Computed values

Q: What does r2SCAN molecular dynamics give for the recoil ejection of TiO from the surface of initially bare TiN(100), then modified (N replaced by 2 O: 11.2 per nm²) (kick along the outward normal to the group TiO as a whole with ligands that it shared with its neighbours, which has 4 Ti-O and 2 O-Ti bonds to the surface and whose Ti lies 0.44 Å below the highest atom, 0.71 nm² cell at 0 K, one trajectory after a recoil of 11.08 eV)?
A: The max. TiO restoring force is 4.33 eV/Å, the vertical displacement of TiO at maximum force is 1.31 Å, the off-normal angle of the TiO trajectory as it gets clear of the surface is 32 deg, the lateral kinetic energy of TiO as it clears the surface is 0.16 eV, the internal (rotational + vibrational) kinetic energy of the ejected TiO as it comes clear is 0.34 eV and the slab KE as the TiO fragment clears the surface is 1.74 eV.